HSE06 + Boltzmann transport with a constant mean free path gives orthorhombic Pd₂LuGe [Pnma] (r2SCAN structure, axes c < b < a) (remark: the same calculation in r2SCAN missed its lab check) an apparent carrier density from the size of the mean Hall coefficient at 295 K of 1.06 ×10²² cm⁻³ and a Hall mobility at 295 K per nm of mean free path of 1.70 cm²/(V s).
RPBE//rev-vdW-DF2 gives the NiSi(111) surface step SiCH₃(a) → CH₃(a) + Si(a) (Ni/Si-terminated face) an activation barrier from the adsorbed reactant of 1.28 eV.
HISS gives an oxygen vacancy defect complexed with a silicon vacancy defect in alpha-quartz SiO₂ (net spin 0 μB at charge 0 and 1 μB at charge -1, in a metastable form at charge -1) (remark: this method missed its lab check) a transition level above valence band (0/-1) of 4.61 eV and a transition level below conduction band (0/-1) of 4.36 eV.
DFT (r2SCAN) gives a magnesium interstitial in orthorhombic ZrHfO₄ [Cmmm] a Bader charge of the Mg atom (defect charge +2) of 1.73 e.
DD-RSH-CAM gives a cadmium-for-hafnium substitution in orthorhombic HfO₂ [Pca2₁] a transition level above valence band (0/-2) of 1.89 eV and a transition level below conduction band (0/-2) of 5.22 eV.
RPBE-D3//r2SCAN+rVV10 predicts that RuCp2 adsorbed on Si0.5Ge0.5(100), with OH on each dimer's Si and H on its Ge, on alternate sides of the row (coverage 0.82 per nm², intact) (remark: not checked against measurements; one random arrangement of the alloy) has an adsorption energy (negative if bound) of -0.77 eV.
DFT (r2SCAN) gives a free-standing wire, 1.31 nm across and running along [111], of cubic Ag [Fm3̄m] (55 atoms per repeat) a mean change in bond length on relaxing from the ideal cut of -0.9 % and a largest distance between nuclei across the wire of 11.8 Å.
DFT-PBEsol predicts that zinc blende Al₀.₈₃Sc₀.₁₇N doped with 16.7% Ga on the cation sites (stress-free, one quasi-random Al32Sc8Ga8N48 cell) (remark: not checked against measurements) has an energy relative to the wurtzite phase of 60.9 meV per formula unit.
HSE06 ΔSCF on r2SCAN+rVV10 geometries predicts that an N atom (in C6H18HfN3; bonded to 2 C and Hf; accepting an H bond from O; one of 3 alike) of the adsorbed product of the step O-H* + Hf(NMe2)4 → O-Hf(NMe2)3* + HNMe2 on OH-terminated bixbyite In₂O₃(111) with a bridging OH density of 3.4 nm⁻² (coverage 0.56 per nm²) (remark: not checked against measurements; the product may have lower forms) has a core-level N 1s binding-energy shift (relative to N bonded to 2 C and Hf in gaseous Hf(NMe2)4) of -1.18 eV.
optB88-vdW on rev-vdW-DF2 geometries gives an ordered monolayer of the phosphonic acid C11H25O3P (R-PO(OH)2 → RPO3H* + H*, R = undecyl, H* on a surface anion) on bare α-Al₂O₃(0001) slab (remark: this kind of calculation missed its lab check; at one density or more, protons moved, so the layer isn't quite the equation's product; at one density or more, includes a rearrangement of the surface) a packing density with the lowest energy per molecule (out of 2.56, 3.41 and 5.11) of 2.56 molecules/nm².
DFT (r2SCAN) gives palladium on a lattice site in cubic Au [Fm3̄m] a relaxation volume (216-site supercell) of -3.0 Å³, a distance from the defect atom to the nearest Au atom of 2.89 Å and a Bader charge of the Pd defect atom of 0.08 e.
ωB97M-V without VV10//ωB97X-D3(BJ) predicts that gaseous ClF3 (name: chlorine trifluoride) (remark: not checked against measurements) has a mean static electronic polarizability of 4.06 Å³.
r2SCAN ΔSCF on r2SCAN+rVV10 geometries gives a surface Zn atom (bonded to 2 O, and to C of the adsorbate; 1.4 Å below the adsorbate-free surface's top heavy atom) beside the adsorbed product of the step AlMe2* → AlMe* + Me* (earlier: AlMe3 monomer dissociates at its bond to Me) on bare amorphous InGaZnO4 (coverage 0.86 per nm²) (remark: its lab check passed, but had no case like this; one small patch, and a learned potential made the glass; the product may have lower forms) a core-level Zn 2p3/2 binding-energy shift (relative to the substrate's own line) of 0.33 eV, an initial-state part of the Zn 2p3/2 shift (relative to the substrate's own line) of 0.53 eV and a final-state (screening) part of the Zn 2p3/2 shift (relative to the substrate's own line) of -0.20 eV.
transition-state theory on ωB97M(2)//PBE0-D3(BJ) gives the gas-phase reaction Mg(iPr)2 → MgH(iPr) + propene (remark: not checked against measurements) a log10 of the high-pressure rate constant in s⁻¹ (200 °C) of -2.4, a log10 of the high-pressure rate constant in s⁻¹ (300 °C) of 0.3 and a log10 of the high-pressure rate constant in s⁻¹ (400 °C) of 2.3.
optB86b-vdW predicts that a parallel bilayer of WSe2 in AbA AbA stacking (at -2% biaxial strain, sites lettered from the bottom, anions in capitals) (remark: not checked against measurements; sensitive to the choice of valence shells) has an energy relative to AbA BcB stacking of 65.74 meV per unit cell and an interlayer spacing between the facing atomic planes of 3.793 Å.
r2SCAN+rVV10 predicts that a surface Zn atom (bonded to 3 O, and to N of the adsorbate; 0.2 Å above the adsorbate-free surface's top heavy atom) beside the adsorbed product of the step SiMe3(NMe2) → SiMe3* + NMe2* on unfunctionalized (101̄0) face of ZnO in the wurtzite structure (coverage 0.75 per nm²) (remark: the product may have lower forms) has a shortest bond length Zn-O of 1.97 Å, a longest bond length Zn-O of 2.17 Å and a bond length Zn-N (to the adsorbate) of 2.07 Å.
RPBE gives H at the [11̄0] Σ19 (116) symmetric tilt grain boundary in bcc Mo (one solute atom per 0.61 nm²) (remark: the same calculation in r2SCAN missed its lab check) a segregation energy from an interstitial site in bulk Mo (negative if bound) (most stable site) of -0.90 eV.
DFT (r2SCAN) predicts that polar o-phase HfO₂ with Zr replacing 25% of the cations plane by plane, in adjacent cation planes normal to its b axis (stress-free, Hf24Zr8O64 cell, uniform polarization reversal with the polar and spacer layers swapping roles) (remark: not checked against measurements; another path to the same state is lower) has a switching barrier of 67.8 meV per formula unit.
r2SCAN+rVV10//rev-vdW-DF2 gives CoCl adsorbed on Co/Si-terminated CoSi(100) precovered with 15.4 Si per nm² (1.56 nm² cell) (remark: the same calculation in rev-vdW-DF2 missed its lab check on clean surfaces; the surface itself rearranges; the layer rearranges into a higher form than its reference, and a lower one may exist; an adsorbed state may be short-lived; the energy of spin polarization is rev-vdW-DF2's; the layer is metastable; the slab's lower magnetic state isn't used; the clean surface's cell may differ in width) a change in adsorption energy from the clean surface (positive if weaker) of -0.20 eV.
transition-state theory with Eckart tunneling on PBE0-D3(BJ)//ωB97X-D3(BJ) predicts that the gas-phase reaction Al(CH3)3 + Si(NH2)(OSiH3)3 → Al(NHSi(OSiH3)3)(CH3)2 + CH4 (second reactant: a molecular model of an amino group on oxide; surface modeled: silicon oxynitride) (remark: not checked against measurements) has a log10 of the rate constant in cm³ molecule⁻¹ s⁻¹ (100 °C, high-pressure limit) of -16.1, a log10 of the rate constant in cm³ molecule⁻¹ s⁻¹ (200 °C, high-pressure limit) of -16.2, a log10 of the rate constant in cm³ molecule⁻¹ s⁻¹ (300 °C, high-pressure limit) of -16.2 and a log10 of the rate constant in cm³ molecule⁻¹ s⁻¹ (400 °C, high-pressure limit) of -16.2.
ωB97M-V//ωB97X-D3(BJ) predicts that the gas-phase dissociation GaCl2(NC4H8)⁺ → GaCl2⁺ + NC4H8 (ligand: pyrrolidino) (remark: not checked against measurements) has a dissociation energy at 0 K of 3.17 eV.
ωB97M-V//ωB97X-D3(BJ) gives the gas-phase dissociative ionization e⁻ + La(vinyl)Cl2 → La(vinyl)Cl + Cl⁺ + 2 e⁻ (remark: not checked against measurements) a thermochemical threshold energy at 0 K of 18.43 eV.
ωB97M-V//ωB97X-D3(BJ) gives dissociative electron ionisation of an isolated VOCl₂ molecule into VOCl⁺, atomic chlorine and 2 outgoing electrons (remark: not checked against measurements) a thermochemical threshold energy at 0 K of 12.81 eV.
transition-state theory on HSE06-D3(BJ)//r2SCAN+rVV10 (no better than guessing on published processes) gives the initial uptake of Hf(NO3)4 with no inhibitor on amorphous Si3N4 with 4.3 NH2 and 4.3 NH per nm² versus amorphous SiO2 with 4.1 OH per nm² (precursor at 10 Pa) (remark: r2SCAN+rVV10 missed its lab check on sticking probabilities; first steps on ideal surfaces, not a film's selectivity; one patch of a glass that a learned potential made; the slab has a lower form; this approach missed its lab check on selectivity; uptake on Si3N4 may be too high) a log10 of the uptake rate on Si3N4 over that on SiO2 (150 °C) of 3.4, a log10 of the uptake rate on Si3N4 over that on SiO2 (250 °C) of 3.4 and a log10 of the uptake rate on Si3N4 over that on SiO2 (350 °C) of 2.7.
B2GP-PLYP-D3(BJ)//ωB97X-D3(BJ) gives the gas-phase dissociation MoCl5(SMe) → MoCl5 + SMe (remark: not checked against measurements) a bond dissociation energy at 0 K of 0.83 eV.
ωB97M-V//ωB97X-D3(BJ) gives the gas-phase dissociation ZrCl(NH2)3⁻ → ZrCl(NH2)2⁻ + NH2 (remark: not checked against measurements; the ion is at best metastable; a dipole-bound anion wouldn't show in this basis) a dissociation energy at 0 K of 3.70 eV.
r2SCAN+rVV10 gives a shorted capacitor of polar (Pca21) HfO2 (001) between Mo(110) electrodes (6 cation planes thick, bcc Mo strained to fit the film, abrupt single-domain model, polarization counted from cubic fluorite) (remark: this method missed its lab check; the film is so thin that its interfaces distort its middle; includes any change in the interface's bonding) a change in the electron barrier on polarization switching (pointing away from the electrode minus toward it) of -0.19 eV, a change in the electron barrier on polarization switching (pointing away from the electrode minus toward it, scaled to a thick film) of -0.18 eV and an effective screening length of -0.015 Å.
r2SCAN+rVV10 with HSE06 band edges predicts that a titanium-for-tungsten substitution in 2H-WS₂ [P6₃/mmc] (in the growth that favours it most, with chemical potentials relative to the elements of -3.15 eV for Ti and -1.33 eV for W) (remark: the defect may not keep this charge in a larger cell; not checked against measurements) has a formation energy with Fermi level at valence band top (charge +1) of 1.64 eV.
ωB97X-D3(BJ) gives the reactant complex of the gas-phase reaction Hf(N(CH3)2)3Cp + HOSiH2OSiH2OH → Hf(OSiH2OSiH2OH)(N(CH3)2)3 + CpH (singlet; second reactant: a molecular model of a pair of neighbouring silanols; surface modeled: silica) a Hf-C distance (bond that the reaction breaks) of 2.50 Å, a Hf-C Mayer bond order (bond that the reaction breaks) of 1.77, a H-O distance (bond that the reaction breaks) of 0.97 Å, a H-O Mayer bond order (bond that the reaction breaks) of 0.89, a Hf-O distance (bond that the reaction forms) of 2.24 Å and a Hf-O Mayer bond order (bond that the reaction forms) of 0.37.
rev-vdW-DF2 predicts that the band of the scissor of AsH2 bonded to Ge (one mode per cell) at the reacting site after the step AsH3(g) → AsH2* + H* (at the two atoms of one dimer (bare Ge and bare Ge)) on Si(001)-(2×1) surface terminated with hydrogen except at the reaction site (2.4 nm² cell) (remark: not checked against measurements; the product may have lower forms) has an infrared intensity (per cell, field normal to the surface) of 0.3 km/mol.
PBEsol ΔSCF on r2SCAN+rVV10 geometries gives a C atom (bonded to 3 H and Al; one of 3 alike) of intact adsorbed AlMe3 on AlN(0001) surface with 3/4 of the topmost Al atoms terminated by NH₂ and the remaining 1/4 by NH₃ (coverage 1.00 per nm²) (remark: its lab check passed, but had no case like this; the slab has an unscreened polarization field; the slab's own field lowers the top's lines by roughly 0.55 eV against the substrate's) a core-level C 1s binding energy (from the vacuum level of the adsorbate-free surface, calibrated to one measured line) of 287.12 eV.
DFT (LDA) gives polar orthorhombic (space group No. 29) ZrO₂ with Al on 6.25% of cation sites, compensating V_O on 1.56% and uncompensated V_O on 3.12% of O sites (stress-free, one quasi-random Zr30Al2O61 cell, uniform polarization reversal with oxygen crossing the cation planes, through Pbcm) (remark: not checked against measurements) a switching barrier of 130.1 meV per formula unit, an energy of the reversed state relative to the start, with the dopants left in place of 52.7 meV per formula unit and a spontaneous polarization (half the charge switched along c) of 70.4 μC/cm².